Simulation summary

Task: estimate the HSE06 result for YLuCo4Ge4 (Cmmm).
Answer: DOS within ~0.4 eV of EF 0.256 states/eV per atom, Hill shear modulus 96.77 GPa, Young's modulus E in the Hill approximation 237.8 GPa, largest normal-mode wavenumber at the simulation cell's Brillouin-zone center 322.0 cm-1, mixing energy relative to YCo2Ge2 and LuCo2Ge2 in the I4/mmm structure 0.879 meV per atom and ν (Hill average) 0.229

Task: estimate the optB88-vdW result for HfNbTa2Ge2 (Cmcm).
Answer: DOS within ~0.4 eV of EF 0.483 states/eV per atom

Q: What does GGA-PBEsol give for Mg2RhAlIn2 (C2/m)?
A: The DOS within ~0.4 eV of EF is 0.370 states/eV per atom, the Hill shear modulus is 32.65 GPa, the Young's modulus E in the Hill approximation is 86.24 GPa, the largest normal-mode wavenumber at the simulation cell's Brillouin-zone center is 354.1 cm-1, the ν (Hill average) is 0.321 and the longitudinal sound velocity vl (polycrystalline) is 4.601 km s⁻¹.

Q: What does LDA give for Pd2Pt2Ge (Pm)?
A: The DOS within ~0.4 eV of EF is 0.596 states/eV per atom.

Q: What does LDA give for CaRu2S2O4 (C2)?
A: The DOS within ~0.4 eV of EF is 0.715 states/eV per atom and the largest local magnetic moment (spin contribution) is 0.000 μ_B.

Task: estimate the HSE06+D3(BJ) result for Nb3SeTe8 (C2/m) (+2.25% shear strain between [100] and [010]).
Answer: DOS within ~0.4 eV of EF 0.442 states/eV per atom, E_strain 0.970 meV per atom and τ 0.537 GPa

Q: What does r2SCAN+SOC give for LuNbSe4 (C2/c)?
A: The DOS within ~0.4 eV of EF is 0.085 states/eV per atom.

Task: estimate the optB86b-vdW result for Lu4Si3GeS4 (I-42m).
Answer: DOS within ~0.4 eV of EF 0.284 states/eV per atom

Task: estimate the r²SCAN result for BaAg3Sn (Fmm2).
Answer: DOS within ~0.4 eV of EF 0.403 states/eV per atom

Task: estimate the HSE06 result for Co8RhPt (P4/m).
Answer: DOS within ~0.4 eV of EF 0.319 states/eV per atom, spin polarization near EF -33.03 % and largest local magnetic moment (spin contribution) 2.319 μ_B

Task: estimate the BEEF-vdW result for WIrRh2 (Cmcm).
Answer: DOS within ~0.4 eV of EF 0.736 states/eV per atom and mixing energy relative to WIr3 and WRh3 in the P63/mmc structure -5.593 meV per atom

Task: estimate the GGA-PBEsol result for Nb11Os (Immm) (at 3 GPa).
Answer: DOS within ~0.4 eV of EF 1.059 states/eV per atom